Simulation summary

r2SCAN run on Nb3TaAs4Se4 (C2), under 5 GPa pressure finished: density of electronic states g(E) within roughly 0.4 eV on either side of the Fermi level = 0.544 states/eV per atom
LDA run on C6H2Cl2Te4 (P2_1/c) (remark: doubtful) finished: density of electronic states g(E) within roughly 0.4 eV on either side of the Fermi level = 0.129 states/eV per atom
r2SCAN run on Ni6Mn5Si (Immm) finished: density of electronic states g(E) within roughly 0.4 eV on either side of the Fermi level = 0.417 states/eV per atom, degree of spin polarisation around E_F = -17.49 %, largest single-site spin moment (m_max) = 3.857 μB
MS-PBEl run on V6Ru7 (R-3m), +1.5% uniaxial strain along [0001] finished: density of electronic states g(E) within roughly 0.4 eV on either side of the Fermi level = 1.032 states/eV per atom
HSEsol run on SnIn3Au12 (P4/mmm) finished: density of electronic states g(E) within roughly 0.4 eV on either side of the Fermi level = 0.276 states/eV per atom
optB88-vdW run on In5SbTe9 (P31m) finished: density of electronic states g(E) within roughly 0.4 eV on either side of the Fermi level = 0.364 states/eV per atom
r2SCAN-L run on InB5P3Sb3 (P3m1) finished: density of electronic states g(E) within roughly 0.4 eV on either side of the Fermi level = 0.147 states/eV per atom
PBEsol run on Mo2Zr3HfSi4 (Imma) finished: density of electronic states g(E) within roughly 0.4 eV on either side of the Fermi level = 0.400 states/eV per atom, energy relative to the ordered Amm2 structure = 0.074 meV/atom
HSE12s run on Co2Ti5 (C2/c), uniaxial ε_[010] = +2%, ε_⊥ = 0 (remark: doubtful: the average over energy may be far from the value at the Fermi level itself, and can even change the other way) finished: density of electronic states g(E) within roughly 0.4 eV on either side of the Fermi level = 0.470 states/eV per atom
PBEsol run on InB6N4P3 (Imm2) finished: density of electronic states g(E) within roughly 0.4 eV on either side of the Fermi level = 0.086 states/eV per atom
r2SCAN run on Ni3PtGe2 (P3m1) finished: density of electronic states g(E) within roughly 0.4 eV on either side of the Fermi level = 0.494 states/eV per atom
AM05 run on Nb2P (Pnma) finished: density of electronic states g(E) within roughly 0.4 eV on either side of the Fermi level = 0.603 states/eV per atom